First-principles data

Formula, System, Functional, Remark, Result
amorphous Si3N4 with 4.3 NH2 and 4.3 NH per nm², "MoCl5 adsorbed on a full inhibitor layer of acetylacetone (enol) (bound by Hacac + NH2* → C5H7O2* + NH3; 3.4 per nm²), 1.16 nm² cell", transition-state theory on HSE06-D3(BJ)//r2SCAN+rVV10, not checked against measurements; one patch of a glass that a learned potential made; the slab has a lower form; with estimated vibrations, Arrhenius desorption activation energy of the intact molecule at 400 °C 1.41 eV; log10 k_des (k_des in s⁻¹) for desorption of the intact molecule at 250 °C 5.5; log10 k_des (k_des in s⁻¹) for desorption of the intact molecule at 400 °C 8.5; log10 k_des (k_des in s⁻¹) for desorption of the intact molecule at 550 °C 10.4
amorphous SiO2 with 4.1 OH per nm², "GeH4 adsorbed, 1.45 nm² cell", transition-state theory on HSE06-D3(BJ)//r2SCAN+rVV10, not checked against measurements; one patch of a glass that a learned potential made; the reference surface relaxed to a lower form; the slab has a lower form, Arrhenius desorption activation energy of the intact molecule at 250 °C 0.30 eV; log10 k_des (k_des in s⁻¹) for desorption of the intact molecule at 150 °C 10.7; log10 k_des (k_des in s⁻¹) for desorption of the intact molecule at 250 °C 11.4; log10 k_des (k_des in s⁻¹) for desorption of the intact molecule at 350 °C 11.8; log10 k_des (k_des in s⁻¹) for desorption of the intact molecule at 450 °C 12.1
clean W(110) surface, "Hf(NO3)4 adsorbed on a full inhibitor layer of (dimethylamino)trimethylsilane (bound by SiMe3(NMe2) → SiC5H14N* + ½ H2; 2.0 per nm²), 1.48 nm² supercell", transition-state theory on r2SCAN+rVV10, "not checked against measurements; the adsorbed precursor is ionized, so this holds only at about one per cell; with estimated vibrations", Arrhenius desorption activation energy of the intact molecule at 250 °C 0.99 eV; log10 of the prefactor of molecular desorption in s⁻¹ at 250 °C 17.7; log10 k_des (k_des in s⁻¹) for desorption of the intact molecule at 150 °C 5.8; log10 k_des (k_des in s⁻¹) for desorption of the intact molecule at 250 °C 8.1; log10 k_des (k_des in s⁻¹) for desorption of the intact molecule at 350 °C 9.6
bare Ru(0001), "H2 adsorbed on a full inhibitor layer of acetylacetone (enol) (bound by Hacac → C5H7O2* + ½ H2; 2.5 per nm²), 1.57 nm² cell", transition-state theory on r2SCAN+rVV10, this method missed its lab check on layers' densities and losses; the adsorbed molecule has a nearly broken bond, Arrhenius desorption activation energy of the intact molecule at 250 °C 0.42 eV; log10 of the prefactor of molecular desorption in s⁻¹ at 250 °C 15.0; log10 k_des (k_des in s⁻¹) for desorption of the intact molecule at 150 °C 10.1; log10 k_des (k_des in s⁻¹) for desorption of the intact molecule at 250 °C 11.0; log10 k_des (k_des in s⁻¹) for desorption of the intact molecule at 350 °C 11.7; log10 k_des (k_des in s⁻¹) for desorption of the intact molecule at 450 °C 12.1
clean Cu(111) surface, "pyrrole adsorbed, 0.88 nm² supercell", transition-state theory on r2SCAN+rVV10, -, Arrhenius desorption activation energy of the intact molecule at 250 °C 0.80 eV; log10 of the prefactor of molecular desorption in s⁻¹ at 250 °C 15.9; log10 k_des (k_des in s⁻¹) for desorption of the intact molecule at 150 °C 6.4; log10 k_des (k_des in s⁻¹) for desorption of the intact molecule at 250 °C 8.3; log10 k_des (k_des in s⁻¹) for desorption of the intact molecule at 350 °C 9.5; log10 k_des (k_des in s⁻¹) for desorption of the intact molecule at 450 °C 10.3
bare Mo(110), "MoO2Cl2 adsorbed on a full inhibitor layer of chlorotrimethylsilane (bound by SiMe3Cl → SiC3H9* + Cl*; 2.0 per nm²), 1.54 nm² cell", transition-state theory on optB88-vdW//r2SCAN+rVV10, "not checked against measurements; the inhibitors move aside, over an unknown barrier; with estimated vibrations", Arrhenius desorption activation energy of the intact molecule at 400 °C 3.52 eV; log10 k_des (k_des in s⁻¹) for desorption of the intact molecule at 250 °C -15.8; log10 k_des (k_des in s⁻¹) for desorption of the intact molecule at 400 °C -8.2; log10 k_des (k_des in s⁻¹) for desorption of the intact molecule at 550 °C -3.4
clean TiN(100) surface, "pivalic acid adsorbed, 1.16 nm² supercell", transition-state theory on r2SCAN+rVV10, not checked against measurements, Arrhenius desorption activation energy of the intact molecule at 250 °C 1.31 eV; log10 of the prefactor of molecular desorption in s⁻¹ at 250 °C 17.8; log10 k_des (k_des in s⁻¹) for desorption of the intact molecule at 150 °C 2.2; log10 k_des (k_des in s⁻¹) for desorption of the intact molecule at 250 °C 5.2; log10 k_des (k_des in s⁻¹) for desorption of the intact molecule at 350 °C 7.2; log10 k_des (k_des in s⁻¹) for desorption of the intact molecule at 450 °C 8.7